According to HSE06 with spin-orbit coupling, BiCs3O6Te in R3m has an overall proportion of CBM spin polarization along one axis from HSE06 of 50 %, a difference between the minimum direct gap and the fundamental gap (HSE06+SOC) of 0.01 eV and a ΔE_valley (VBM, HSE06) of 0.000 meV.

At the HSE06 with spin-orbit coupling level, Rb2Te4Zn3 in C222 shows an overall proportion of CBM spin polarization along one axis from HSE06 of 52 %, a difference between the minimum direct gap and the fundamental gap (HSE06+SOC) of 0.00 eV and a ΔE_valley (VBM, HSE06) of 0.000 meV.

At the HSE06 with spin-orbit coupling level, Cs4PbSbF3 in P3m1 shows an overall proportion of CBM spin polarization along one axis from HSE06 of 50 %, a difference between the minimum direct gap and the fundamental gap (HSE06+SOC) of 0.00 eV and a ΔE_valley (VBM, HSE06) of 0.000 meV.